Computed values

Formula & Case & Theory & Remark & Result \\
\hline
monoclinic HfO$_{2}$(001)/amorphous SiO$_{2}$ stack & O atom (bonded to 3 Hf at 2.02 to 2.18 Å; 2.5 Å from the defect's centre; 3.2 Å into the monoclinic HfO2 from the interface) at an O vacancy (charge 0; 1.8 Å into the monoclinic HfO2 from the interface) in a stack & HSE06 ΔSCF & atoms' shifts narrowly missed their lab check; one small model of the interface & O 1s binding energy shift with respect to the average peak position within the monoclinic HfO$_{2}$ without the defect -0.12 eV \\
sandwich of non-crystalline HfO$_{2}$ between TiN(001) slabs (oxygen content raised by 5.2 atoms per nm²) & O atom (bonded to 3 Hf at 2.13 to 2.18 Å and 1 La at 3.04 Å; bonded to the added La; 4.8 Å into the amorphous HfO2 from the electrode's outer plane) at La on Hf's site (2.9 Å into the amorphous HfO2 from the electrode's outer plane) in a stack & PBEsol ΔSCF on r2SCAN geometries & atoms' shifts narrowly missed their lab check; one small model of the interface; the stack has a lower, rebuilt form; includes a wider rearrangement of the stack; atoms move off their sites; the shift's zero is unsure by a few tenths of an eV & O 1s binding energy shift with respect to the average in defect-free amorphous HfO$_{2}$ at 3–5.5 Å from the metal 0.15 eV; initial-state part of the O 1s XPS chemical shift, measured from the mean line position 3–5.5 Å away from the metal in amorphous HfO$_{2}$ with the defect absent 0.22 eV; O 1s ΔBE, final-state part (ref. mean line 3–5.5 Å from the metal in defect-free a-HfO$_{2}$) -0.07 eV \\
amorphous mixed oxide of indium, gallium and zinc in the atomic proportions 1:3:6 & O atom (neighbours Ga at 1.79 Å (which has 4 O), Zn at 1.89 Å (4 O), Zn at 1.92 Å (3 O); 2.54 Å from the defect) at interstitial H (charge -1; as H on metal; nearest metals Zn at 1.7 Å, Zn at 1.7 Å, Ga at 2.6 Å, Zn at 2.7 Å and Ga at 3.0 Å) & HSE06 ΔSCF on r2SCAN geometries & not checked against measurements; a learned potential made the glass; usually not the lowest form at this charge; without the cell's charged background, about 0.2 eV higher per unit of positive charge & O 1s BE shift vs. mean O BE of the defect-free film -0.20 eV \\
amorphous mixed oxide of indium, gallium and zinc in the atomic proportions 2:1:3 & O atom (neighbours Zn at 1.92 Å (which has 4 O), Zn at 1.94 Å (4 O), Ga at 1.95 Å (5 O), Zn at 2.05 Å (5 O); 2.42 Å from the defect) at interstitial H (charge -1; as H on metal; nearest metals Ga at 1.6 Å, Ga at 2.0 Å, Zn at 2.6 Å, Zn at 3.1 Å and In at 3.3 Å) & r2SCAN ΔSCF & not checked against measurements; a learned potential made the glass; usually not the lowest form at this charge; without the cell's charged background, about 0.2 eV higher per unit of positive charge & O 1s BE shift vs. mean O BE of the defect-free film -0.20 eV \\
hydroxylated α-Al2O3(0001), with 15.3 bridging OH per nm² & O atom (in C5HF6O2, which has no bond to the surface; bonded to C; accepting an H bond from O; one of 2 alike) of reacted hexafluoroacetylacetone (enol) (split into C5HF6O2 (with no bond to the surface) and H (on O)), coverage 0.73 per nm² & r2SCAN ΔSCF on r2SCAN+rVV10 geometries & not checked against measurements; other products may be lower & core-level O 1s binding-energy shift (relative to O bonded to C in gaseous Hhfac) -3.07 eV; initial-state part of the O 1s shift (relative to O bonded to C in gaseous Hhfac) -2.07 eV; final-state (screening) part of the O 1s shift (relative to O bonded to C in gaseous Hhfac) -1.00 eV \\
amorphous SiO$_{2}$ with an amorphous Al$_{2}$O$_{3}$ overlayer & O atom (bonded to 1 Si at 1.63 Å and 2 Al at 1.87 to 1.88 Å; 2.5 Å from the defect's centre; 1.1 Å into the amorphous Al2O3 from the interface) at an O vacancy with added F (charge +1; 0.3 Å into the amorphous Al2O3 from the interface) in a stack & HSE06 ΔSCF & atoms' shifts narrowly missed their lab check; one small model of the interface; includes a wider rearrangement of the stack & oxygen 1s binding energy minus its average over the interior of the amorphous Al$_{2}$O$_{3}$ lacking the defect 1.96 eV \\
amorphous mixed oxide of indium, gallium and zinc in the atomic proportions 1:1:2 & O atom (neighbours Zn at 1.96 Å (which has 4 O), In at 2.17 Å (4 O), In at 2.18 Å (6 O), In at 2.22 Å (5 O); 2.86 Å from the defect) at an O vacancy holding one H (charge +1; as H on metal; the missing O was bonded to 2 In and 2 Zn; nearest metals Zn at 1.9 Å, In at 2.1 Å, In at 2.5 Å, Zn at 3.0 Å and Ga at 3.4 Å) & LAK ΔSCF on r2SCAN geometries & not checked against measurements; a learned potential made the glass; without the cell's charged background, about 0.2 eV higher per unit of positive charge & O 1s BE shift vs. mean O BE of the defect-free film 0.43 eV \\
amorphous mixed oxide of indium, gallium and zinc in the atomic proportions 1:4:1 & O atom (neighbours Ga at 1.83 Å (which has 4 O), Ga at 1.92 Å (4 O), Ga at 2.15 Å (5 O)), non-defective cell, melt-quench realization 2 & LAK ΔSCF on r2SCAN geometries & not checked against measurements; a learned potential made the glass & O 1s BE shift vs. mean O BE of the defect-free film 0.13 eV \\